Simulation summary

With rVV10, we obtain for neutral V_Pt (site 2 of 4) in HfPt4Se9Te in P3m1 (45-atom supercell) a density of states within about 0.4 eV of the Fermi level of 0.343 states/eV per atom. With PBEsol, we obtain for Cd substituting for In (site 2 of 4) in In4GaAlSb6 in Pmm2 (1 in 8) a density of states within about 0.4 eV of the Fermi level of 0.418 states/eV per atom.